TiAl₃ (space group I4/mmm), vacancy-assisted rhenium migration, starting from Re_Al + V_Al, lowest-energy pair with Re moved to the Ti site / r²SCAN (remark: this method missed its lab check) / extrinsic diffusion activation energy (fixed vacancy concentration) 0.94 eV